Simulation summary

Al$_3$Rh$_2$ in #164, (10$\bar{1}$0) facet, slab thickness = 10.8 Å by r2SCAN meta-GGA → work function Φ 4.45 eV
Co$_3$Hf$_2$Zr in #123, (110) facet, slab thickness = 8.8 Å by HSE06 hybrid DFT (remark: doubtful) → work function Φ 4.04 eV
IrTaZn$_2$ in #216, (110) facet, slab thickness = 8.7 Å by DFT (PBEsol) → work function Φ 4.69 eV
Fe$_2$Hf$_3$In in #123, (110) facet, slab thickness = 12.9 Å by DFT (PBEsol) → work function Φ 4.28 eV
Au$_2$In$_2$Pd$_3$Sn in #160, (11$\bar{2}$0) facet, slab thickness = 6.6 Å by GAM → work function Φ 4.36 eV
CoPtZr$_4$ in #124, (101) facet, slab thickness = 8.3 Å by HSE06 hybrid DFT → work function Φ 3.56 eV
La$_6$O$_2$Sn$_3$ in #139, (101) facet, slab thickness = 14.3 Å by r2SCAN+D3(BJ) → work function Φ 2.11 eV
Ag$_3$InLa$_3$ in #2, (010) facet, slab thickness = 11.2 Å by vdW-DF3-opt1 → work function Φ 3.05 eV
Y8Zn2In in C2/m, (110) surface, 14.4 Å film by optPBE-vdW → work function Φ 3.05 eV
Ru$_3$Ta, (0001)-cut slab, around 9 angstroms thick, outermost ruthenium swapped out for aluminum by HSE06 hybrid DFT → work function Φ 4.37 eV
In$_2$NTi$_6$ in #225, (111) facet, slab thickness = 19.1 Å by HSE06 hybrid DFT → work function Φ 4.55 eV
C$_2$InSc$_4$Sn in #187, (11$\bar{2}$0) facet, slab thickness = 6.6 Å by vdW-DF3-opt2 → work function Φ 3.13 eV